crystal & space group & case & functional & remark & result \\
\hline
HfTi$_3$As$_2$P$_2$ & #156 & - & DFT (r2SCAN) & - & DOS near E$_F$ (about ±0.2 eV) 0.339 states/eV per atom \\
Rh$_3$Cu intermetallic & #139 & (100) surface plane, 3.7 Å film & DFT (PBEsol) & - & DOS near E$_F$ (about ±0.2 eV) 1.919 states/eV per atom \\
Au3Sb2 & Pbam & (010) surface, 16.8 Å film & r2SCAN+SOC & doubtful & DOS near E$_F$ (about ±0.2 eV) 0.385 states/eV per atom \\
Sc6Au5Ag & - & (010) film, about 7 Å thick ({110} on the underlying cubic axes), with Pd for the outermost Au & DFT (PBEsol) & doubtful & DOS near E$_F$ (about ±0.2 eV) 0.651 states/eV per atom \\
Sc2HfCu & P4/mmm & (110) surface, 6.7 Å film & r2SCAN+SOC & - & DOS near E$_F$ (about ±0.2 eV) 1.262 states/eV per atom \\
LaAu4AgGa2 & R-3m & - & hybrid DFT (HSE06) & - & DOS near E$_F$ (about ±0.2 eV) 0.296 states/eV per atom \\
Rh$_3$Ni$_2$CuAl$_6$ intermetallic & #12 & (001) surface plane, 18.7 Å film & DFT (PBEsol) & - & DOS near E$_F$ (about ±0.2 eV) 0.443 states/eV per atom \\
SrMgAu$_2$Ge$_2$ (strontium magnesium gold germanide) & #164 & - & DFT (r2SCAN) & - & DOS near E$_F$ (about ±0.2 eV) 0.347 states/eV per atom \\
Mn$_2$Te$_3$ (manganese telluride) & #193 & - & HLE17 & - & DOS near E$_F$ (about ±0.2 eV) 0.458 states/eV per atom; spin polarisation near the Fermi level 27.40 %; highest spin magnetic moment among all atomic sites 3.956 μ_B \\
La$_3$Zn$_2$ intermetallic & #139 & (101) surface plane, 3.7 Å film & DFT (r2SCAN) & - & DOS near E$_F$ (about ±0.2 eV) 1.455 states/eV per atom \\
BaIrP & Cmce & (001) surface, 15.4 Å film & DFT (r2SCAN) & - & DOS near E$_F$ (about ±0.2 eV) 0.776 states/eV per atom \\
hcp Al & P63/mmc & (10-11) surface, 19.6 Å film & DFT (r2SCAN) & - & DOS near E$_F$ (about ±0.2 eV) 0.376 states/eV per atom \\